Calculated properties

Compound; Symmetry; Functional; Result
rhombohedral rubidium scandium indium bromide (Rb2ScInBr6); R-3; r2SCAN+rVV10; "quadrupole coupling size (Sc) 1.41 MHz; highest NQR line (Sc) 0.302 MHz; field gradient Vzz (In) 2.34 ×10²¹ V/m²; field gradient's asymmetry (In) 0.00; quadrupole coupling size (In) 43.8 MHz; highest NQR line (In) 7.29 MHz"
triclinic C18H20Cl6N2O2Pt; P-1; r2SCAN+rVV10; "quadrupole coupling size (O) 8.67 MHz; highest NQR line (O) 2.36 MHz"
monoclinic ReCu3Cl2F6; C2/m; r2SCAN+rVV10; "quadrupole coupling size (Cl) 18.6 MHz; highest NQR line (Cl) 9.68 MHz"
orthorhombic intermetallic CaMg2Au6; Immm; DFT (r2SCAN); "quadrupole coupling size (Mg) 2.80 MHz; highest NQR line (Mg) 0.803 MHz"